First-principles data

wurtzite MgTe by the study of doping limits (r2SCAN, against HSE06's band edges) -> p-type doping limit above the valence-band top 0.14 eV, n-type doping limit below the conduction-band bottom -0.05 eV
TlSe-type TlInSe2 by the study of doping limits (r2SCAN+rVV10, against HSE06's band edges) -> p-type doping limit above the valence-band top -0.67 eV, n-type doping limit below the conduction-band bottom -0.19 eV
chalcopyrite ZnSiAs2 [I-42d] by the study of doping limits (r2SCAN, against HSE06's band edges) -> p-type doping limit above the valence-band top -0.37 eV, n-type doping limit below the conduction-band bottom 0.43 eV
InAl3N4 [Pmn2_1] by the study of doping limits (r2SCAN, against HSE06's band edges) -> p-type doping limit above the valence-band top 0.18 eV, n-type doping limit below the conduction-band bottom -0.54 eV, higher doping limit 0.18 eV
ZnAu2I4 [I4_1/a] by the study of doping limits (r2SCAN+rVV10, against HSE06's band edges) -> p-type doping limit above the valence-band top -0.76 eV, n-type doping limit below the conduction-band bottom 1.84 eV
BaCu2SeS [Pnma] by the study of doping limits (r2SCAN+rVV10, against HSE06's band edges) -> p-type doping limit above the valence-band top -0.91 eV, n-type doping limit below the conduction-band bottom 1.45 eV
Ba3BN3 [P4/mmm] by the study of doping limits (r2SCAN, against HSE06's band edges) -> p-type doping limit above the valence-band top 0.48 eV, n-type doping limit below the conduction-band bottom -0.15 eV
K2Ge2O3 [I2_13] by the study of doping limits (r2SCAN, against HSE06's band edges) -> p-type doping limit above the valence-band top -0.99 eV, n-type doping limit below the conduction-band bottom 0.87 eV
Na2SnS3 [C2/m] by the study of doping limits (r2SCAN, against HSE06's band edges) -> p-type doping limit above the valence-band top 0.77 eV, n-type doping limit below the conduction-band bottom -0.11 eV
schafarzikite-type MgSb2O4 by the study of doping limits (r2SCAN, against HSE06's band edges) -> p-type doping limit above the valence-band top 1.02 eV, n-type doping limit below the conduction-band bottom 0.09 eV
Mg2Au3PaO6 [P6_322] by the study of doping limits (r2SCAN, against HSE06's band edges) -> p-type doping limit above the valence-band top -1.17 eV, n-type doping limit below the conduction-band bottom 1.97 eV
CaMg2As2 [P-3m1] by the study of doping limits (r2SCAN+rVV10, against HSE06's band edges) -> p-type doping limit above the valence-band top -0.49 eV, n-type doping limit below the conduction-band bottom -0.19 eV
LiBaSb [P6_3/mmc] by the study of doping limits (r2SCAN+rVV10, against HSE06's band edges) -> p-type doping limit above the valence-band top -0.62 eV, n-type doping limit below the conduction-band bottom -0.54 eV
Cu2MgGeO4 [C2/c] by the study of doping limits (r2SCAN, against HSE06's band edges) -> p-type doping limit above the valence-band top -0.08 eV, n-type doping limit below the conduction-band bottom 0.84 eV
BaBe2N2 [I4/mcm] by the study of doping limits (r2SCAN+rVV10, against HSE06's band edges) -> p-type doping limit above the valence-band top 0.21 eV, n-type doping limit below the conduction-band bottom -1.32 eV, higher doping limit 0.21 eV
BaAg2SnS4 [I222] by the study of doping limits (r2SCAN+rVV10, against HSE06's band edges) -> p-type doping limit above the valence-band top -0.89 eV, n-type doping limit below the conduction-band bottom 0.73 eV
KCdP [P6_3/mmc] by the study of doping limits (r2SCAN, against HSE06's band edges) -> p-type doping limit above the valence-band top -0.67 eV, n-type doping limit below the conduction-band bottom -0.71 eV
Rb2ZnO2 [Ibam] by the study of doping limits (r2SCAN, against HSE06's band edges) -> p-type doping limit above the valence-band top 0.13 eV, n-type doping limit below the conduction-band bottom 0.70 eV
Na3MgSbTe [P4/nmm] by the study of doping limits (r2SCAN+rVV10, against HSE06's band edges) -> p-type doping limit above the valence-band top 0.28 eV, n-type doping limit below the conduction-band bottom 0.13 eV, higher doping limit 0.28 eV
Ca3Sn4Se7 [R3] by the study of doping limits (r2SCAN+rVV10, against HSE06's band edges) -> p-type doping limit above the valence-band top -0.50 eV, n-type doping limit below the conduction-band bottom 0.87 eV
KZnP [P6_3/mmc] by the study of doping limits (r2SCAN, against HSE06's band edges) -> p-type doping limit above the valence-band top -0.90 eV, n-type doping limit below the conduction-band bottom -0.48 eV
LaMg3P3 [Pnma] by the study of doping limits (r2SCAN+rVV10, against HSE06's band edges) -> p-type doping limit above the valence-band top 0.06 eV, n-type doping limit below the conduction-band bottom -0.72 eV
Zn3PI3 [Pm] by the study of doping limits (r2SCAN+rVV10, against HSE06's band edges) -> p-type doping limit above the valence-band top 0.57 eV, n-type doping limit below the conduction-band bottom 0.56 eV, lower doping limit 0.56 eV
wurtzite BP [P6_3mc] by the study of doping limits (r2SCAN, against HSE06's band edges) -> p-type doping limit above the valence-band top -1.26 eV, n-type doping limit below the conduction-band bottom -0.93 eV
K2ZnO2 [Ibam] by the study of doping limits (r2SCAN, against HSE06's band edges) -> p-type doping limit above the valence-band top 0.08 eV, n-type doping limit below the conduction-band bottom 0.58 eV
Sr3BN3 [P4/mmm] by the study of doping limits (r2SCAN, against HSE06's band edges) -> p-type doping limit above the valence-band top -0.12 eV, n-type doping limit below the conduction-band bottom -0.57 eV
wurtzite MgSe [P63mc] by the study of doping limits (r2SCAN, against HSE06's band edges) -> p-type doping limit above the valence-band top 0.27 eV, n-type doping limit below the conduction-band bottom -0.65 eV
Cu2ScInO4 [P2/m] by the study of doping limits (r2SCAN, against HSE06's band edges) -> p-type doping limit above the valence-band top -0.27 eV, n-type doping limit below the conduction-band bottom 0.74 eV
Na2HfS3 [C2/m] by the study of doping limits (r2SCAN, against HSE06's band edges) -> p-type doping limit above the valence-band top 0.47 eV, n-type doping limit below the conduction-band bottom -0.14 eV
Ca3AsN [Pnma] by the study of doping limits (r2SCAN+rVV10, against HSE06's band edges) -> p-type doping limit above the valence-band top -0.26 eV, n-type doping limit below the conduction-band bottom -0.65 eV
K2PtBr4 [P4/mmm] by the study of doping limits (r2SCAN+rVV10, against HSE06's band edges) -> p-type doping limit above the valence-band top 0.32 eV, n-type doping limit below the conduction-band bottom 0.79 eV, lower doping limit 0.32 eV
Ag3NbSe4 [P-43m] by the study of doping limits (r2SCAN+rVV10, against HSE06's band edges) -> p-type doping limit above the valence-band top 0.11 eV, n-type doping limit below the conduction-band bottom 0.86 eV, lower doping limit 0.11 eV